Relaxed structures from a DFT study of the gas-phase protolysis Al(CH3CH(CH3)O)(CH3)2 + N2H4 → Al(CH3CH(CH3)O)(NH2NH)(CH3) + CH4

They can include metastable forms and fragments. Learned potentials proposed many of the starting structures.

A free molecule (1 Al, 4 C, 13 H, 2 N and 1 O atoms, singlet), relaxed in ωB97X-D3(BJ):
21
pbc="F F F"
Al -1.261 0.189 0.596
C -1.219 2.129 0.736
H -1.614 2.604 -0.178
H -0.192 2.507 0.873
H -1.827 2.493 1.58
C 2.139 -0.081 -0.203
H 3.029 0.349 -0.689
H 2.367 -1.118 0.092
H 1.934 0.5 0.712
C 0.929 -0.059 -1.135
H 0.723 0.998 -1.404
C 1.187 -0.835 -2.423
H 0.3 -0.804 -3.072
H 1.404 -1.89 -2.188
H 2.043 -0.415 -2.977
O -0.197 -0.612 -0.483
N -2.595 -0.802 1.332
H -3.008 -1.706 1.156
N -1.45 -0.921 2.254
H -0.979 -1.82 2.214
H -1.711 -0.706 3.209
